MS2 gives TiFe₂Co₂Ni₇ [P4̄m2, tetragonal] a total magnetic moment per atom of 1.06 μB/atom. r²SCAN+rVV10 predicts that ScBi₂FeO₆ [R3, rhombohedral] has a total magnetic moment per atom of 0.50 μB/atom. PBEsol predicts that RuFe₅Pt₂ [Cmmm, orthorhombic] has a total magnetic moment per atom of 1.61 μB/atom. r²SCAN predicts that Ba₃TaRu₂O₉ [P4/mmm, tetragonal] (remark: not the ground state) has a total magnetic moment per atom of 0.21 μB/atom.